Computed values

A neutral La vacancy defect in layered double perovskite BaLaCo<sub>2</sub>O<sub>6</sub> (in the lanthanum-rich limit) was studied in r2SCAN+U, where its unrelaxed formation energy equals 14.56 eV and its change of net moment equals 0.0 μB.